Simulation summary

Al2SbAs (R3m)
functional: optB86b-vdW
D<sub>calc</sub>: 3.96 g/cc
E<sub>hull</sub> (compound itself excluded from the hull): 40 meV/atom

monoclinic Li<sub>4</sub>HfTiN<sub>4</sub> (No. 10)
functional: r2SCAN, averaged at 300 K
average hole effective mass: 0.56 m₀

tetragonal YOBr (No. 129)
functional: r2SCAN+rVV10
lowest zone-center optical phonon frequency: 79 1/cm
highest Γ-point phonon frequency including LO–TO splitting: 600 1/cm
smallest eigenvalue of the total (electronic + ionic) static dielectric tensor: 6.04

tetragonal CsF<sub>3</sub> (No. 140)
functional: r2SCAN with independent particles and HSE06's gap, at long wavelengths
static birefringence Δn (IPA): 0.433
zero-frequency IPA refractive index n(0): 1.70

CaCuSbF (P4/nmm)
functional: r2SCAN+rVV10
D<sub>calc</sub>: 5.52 g/cc
E<sub>hull</sub> (compound itself excluded from the hull): 45 meV/atom
cohesion energy: 4.36 eV per atom
N(E<sub>F</sub>): 0.19 per eV per atom

Ba3SrPtHg3 (R-3m)
functional: r2SCAN+rVV10
α<sub>sol</sub> (flat surface): 38 %
localised surface plasmon Q factor (−ε<sub>1</sub>/ε<sub>2</sub>) for 800 nm light: 0.95

trigonal Pd<sub>3</sub>CuIn<sub>2</sub> (No. 164)
functional: GGA-PBEsol
average volume per atom: 15.7 A^3/atom

trigonal BiSnTe (No. 156)
functional: r2SCAN+rVV10
magnetization M: 0.00 μ_B/atom

trigonal InAlW<sub>2</sub>O<sub>8</sub> (No. 164)
functional: HSE
theoretical smallest direct band-gap energy E<sub>g</sub>,dir: 4.96 eV

monoclinic Mg<sub>3</sub>GaSb<sub>3</sub> (No. 10)
functional: r²SCAN
magnetization M: 0.00 μ_B/atom

tetragonal SeBr<sub>4</sub> (No. 139)
functional: r2SCAN+D4
D<sub>calc</sub>: 4.50 g/cc
E<sub>hull</sub> (compound itself excluded from the hull): 197 meV/atom
N(E<sub>F</sub>): 0.49 per eV per atom
observed: SeBr4 (trigonal, P31c): density 3.97 g/cm³

orthorhombic LiCl<sub>3</sub> (No. 62)
functional: r²SCAN
average volume per atom: 26.1 A^3/atom

rhombohedral NaLi<sub>3</sub>Zn<sub>2</sub>I<sub>8</sub> (No. 166)
functional: r2SCAN+rVV10
D<sub>calc</sub>: 4.49 g/cc
E<sub>hull</sub> (compound itself excluded from the hull): 29 meV/atom
cohesion energy: 2.55 eV per atom

tetragonal HoTl<sub>3</sub>In<sub>4</sub> (No. 123)
functional: r²SCAN
remark: 4f moments left out
magnetization M: 0.00 μ_B/atom

trigonal Fe<sub>5</sub>Co<sub>4</sub>Si<sub>3</sub> (No. 156)
functional: r²SCAN
D<sub>calc</sub>: 7.67 g/cc
E<sub>hull</sub> (compound itself excluded from the hull): 2 meV/atom
cohesion energy: 5.05 eV per atom
N(E<sub>F</sub>): 0.24 per eV per atom

tetragonal KAcThTe<sub>4</sub>S<sub>2</sub> (No. 107)
functional: r2SCAN+rVV10, for the best-conducting or the mean polarisation
remark: above a zero of ε1 at 2.95 eV that is too damped to count
first plasmon energy E<sub>p</sub> (best-conducting or mean polarisation): 12.02 eV

Y5Ru2 (C2/c)
functional: r2SCAN+rVV10
intraband plasma frequency maximised over crystal directions: 1.95 eV
plasma frequency anisotropy (ω<sub>p</sub>,max − ω<sub>p</sub>,min): 0.39 eV

rhombohedral TlGeCl<sub>3</sub> (No. 161)
functional: r2SCAN+rVV10
enthalpy of formation: -1.07 eV per atom

orthorhombic CaGaSn (No. 62)
functional: r2SCAN, from the optical spectrum
intraband plasma frequency: 3.72 eV

tetragonal SrRh<sub>2</sub>P<sub>2</sub> (No. 139)
functional: r²SCAN
Drude plasma frequency calculated with r2SCAN: 4.34 eV
ρ(300 K) for 8 nm × 8 nm wire from r2SCAN: 46.5 μΩ·cm
phonon-limited resistivity at 77 K from the Ziman formula (r2SCAN): 5.98 μΩ·cm
r2SCAN relative temperature coefficient of the electron-phonon resistivity, d(ln ρ)/dT, at 300 K: 0.37 % per K
Drude relaxation time at 300 K (r2SCAN): 6.8 fs
resistivity anisotropy ρ<sub>max</sub>/ρ<sub>min</sub> (r2SCAN): 1.28

Sc2BeBS (P-6m2)
functional: r²SCAN
magnetization M: 0.00 μ_B/atom

rhombohedral YHCl (No. 166)
functional: r²SCAN
localised surface plasmon Q factor (−ε<sub>1</sub>/ε<sub>2</sub>) for 633 nm light: 0.00
optical reflectance for 633 nm light: 31 %
polarization contrast in reflectance at 633 nm: 12 points

AlO(OH) (Pmn21)
functional: r²SCAN
low-frequency dielectric constant: 9.3

HfZrO4 (P-1)
functional: r²SCAN
enthalpy of formation: -3.77 eV per atom